DFT results

We ran r²SCAN, with a core hole on L12 Au3Pt (element: Pt) and found that its mean Pt 4f7/2 binding energy with a core hole is 70.39 eV and its range of the Pt 4f7/2 binding energies over the sites is 0.00 eV. We ran r²SCAN, with a core hole on PtCs3 [#62] (element: Pt) and found that its mean Pt 4f7/2 binding energy with a core hole is 70.48 eV and its range of the Pt 4f7/2 binding energies over the sites is 0.00 eV.